Q: What does DFT (PBEsol) give for ZnCdSe2 (P3m1)?
A: The θD from the mean sound velocity is 215.7 K.

Task: estimate the r2SCAN meta-GGA result for tetragonal ordered AlAs0.5P0.5 (No. 115).
Answer: θD from the mean sound velocity 471.1 K

Task: estimate the DFT (PBE) result for TiZrC2 (P4/mmm).
Answer: θD from the mean sound velocity 774.8 K

Task: estimate the DFT (PBEsol) result for monoclinic palladium diphosphide (No. 15).
Answer: θD from the mean sound velocity 432.6 K

Q: What does DFT (PBEsol) give for W2GeSi (P-6m2)?
A: The θD from the mean sound velocity is 403.7 K.

Q: What does DFT (PBE) give for Pt3Fe (Pm-3m) (on the lattice of Ni3Fe)?
A: The θD from the mean sound velocity is 505.1 K.

Task: estimate the r2SCAN+rVV10 result for cubic strontium chromite.
Answer: θD from the mean sound velocity 662.5 K

Task: estimate the DFT (PBEsol) result for tetragonal Ga2Co (No. 123).
Answer: θD from the mean sound velocity 382.0 K

Q: What does SevenNet-0 (machine-learned potential) give for monoclinic In3As2Sb (No. 8)?
A: The θD from the mean sound velocity is 168.7 K.

Q: What does DFT (PBEsol) give for OsMnCoSi (F-43m)?
A: The θD from the mean sound velocity is 444.0 K.

Q: What does DFT (PBEsol) give for rhombohedral Al2InScS6 (No. 146)?
A: The θD from the mean sound velocity is 416.7 K.

Q: What does DFT (PBEsol) give for rhombohedral zinc metastannate (No. 155) (relaxed from the R32 structure)?
A: The θD from the mean sound velocity is 429.7 K.